Li₂BaMnV₂O₈ in P3̄, trigonal, point defect v_{O}× (5-fold site), 42-atom host supercell, chemical potentials taken from the elemental phases | r²SCAN+rVV10 (remark: doubtful: it includes the strain energy of another functional's geometry) | formation energy 5.64 eV
TiNbWAl in F-43m, neutral W-on-Nb antisite, 32-atom cell, from the pure elements | LDA (remark: doubtful: it includes the strain energy of another functional's geometry) | formation energy 0.48 eV